Q: What does r²SCAN+D3(BJ) give for In2Ga2P3Sb (P1)?
A: The computed widest band gap in the vicinity of the Fermi level is 0.212 eV and the computed highest occupied to lowest unoccupied eigenvalue gap is 0.212 eV.

Task: estimate the PBEsol+DMFT result for the (010) face of MgNi2As (Cmcm) (slab thickness = 4.8 Å).
Answer: computed VBM–CBM gap 0.0 eV

Q: What does HSE06 give for Ge incorporated on the Ga sublattice (site 5 of 5) in Ga5AlAsSb5 (Pm) (substituted fraction x = 1/20) (remark: doubtful)?
A: The substitutional energy is 1.3 eV.

Task: estimate the PBEsol result for ordered LiSrAs0.25P0.75 (Pm).
Answer: average bond length from As to its 9 closest atoms 2.966 Å and average bond length from P to its 9 closest atoms 2.938 Å

Task: estimate the r2SCAN result for La2Co3Ir (R-3m).
Answer: E_f -0.1 eV atom⁻¹

Q: What does SCAN give for P incorporated on the S sublattice (site 2 of 6) in ordered WS1.5Te0.5 (P3m1) (substituted fraction x = 1/18) (remark: doubtful: it includes the strain energy of another functional's geometry)?
A: The substitutional energy is 1.5 eV.

Task: estimate the LDA+U result for FrCsMn2Br6 (P-6m2) (remark: not the ground state).
Answer: bulk modulus B 21 GPa

Q: What does LDA give for a neutral Al vacancy (site 1 of 4) in Ti3Al7 (P-1) (30-atom cell, Al-rich) (remark: doubtful: it includes the strain energy of another functional's geometry)?
A: The energy of formation is 2.0 eV.